Calculated properties

CuAgIn (Cc) by PET-OMat-S (machine-learned potential) -> ΘD (elastic) 184.5 K
B2 Ga1 In1 P4 (Amm2, #38) by PET-MAD-S 1.6 (machine-learned potential) -> ΘD (elastic) 525.1 K
Sc2GaP (Cmcm) by PBEsol -> ΘD (elastic) 435.4 K
Ag1 Cd2 Ga1 Te4 (I-42m, #121) by PBEsol -> ΘD (elastic) 172.1 K
Mo1 Nb1 (Cmmm, #65) by PET-OMAD-S (machine-learned potential) -> ΘD (elastic) 327.3 K; vs measured: Nb0.5Mo0.5 (alloy, bcc, Im-3m): Debye temperature = 380 K (calorimetric)
Al2 Mo3 Ti3 (Pmm2, #25) by PBEsol -> ΘD (elastic) 352.0 K
Ba2 H1 N2 (C2/c, #15) by HSE06 -> ΘD (elastic) 236.8 K
N1 O3 Y3 (R-3m, #166) by PBEsol -> ΘD (elastic) 426.9 K
Ca1 Mg1 Pb1 (Pnma, #62) by PBEsol -> ΘD (elastic) 246.1 K
Te2 Tl1 Y1 (R3m, #160) by vdW-DF3-opt1 -> ΘD (elastic) 170.1 K
Au2 Ga2 S3 Se1 (C2, #5) by GAM -> ΘD (elastic) 179.6 K
Nb4Au (Fmmm) by PBEsol -> ΘD (elastic) 273.8 K